| Formula | Space group | Method | CBM effective mass [m0] |
|---|---|---|---|
| Bi2O2S3Sr2 | C2/m, No. 12 | TASK | 0.48 |
| Mg3SeSnTe3 | Pmm2, No. 25 | r2SCAN+rVV10 | 0.47 |
| PPdY | F-43m, No. 216 | TM | 0.42 |
| ordered Cs0.5Na0.5ZnP | P-3m1, No. 164 | GGA-PBEsol | 0.41 |